First-principles data

InBSbAs in Pmm2 by LDA (VWN) → density of states within about 0.4 eV of the Fermi energy 0.190 states/eV per atom
MoW$_2$S$_2$Se$_2$Te$_2$ in P3m1 by r2SCAN+D3(BJ) → volume 21.7 Å³/atom
In$_3$MgIr in Pm$\bar{3}$m by DFT (PBEsol) → density of states within about 0.2 eV of the Fermi energy 0.449 states/eV per atom
CaB$_2$Se$_4$ in Cccm by DFT (PBEsol) → static dielectric constant 10.1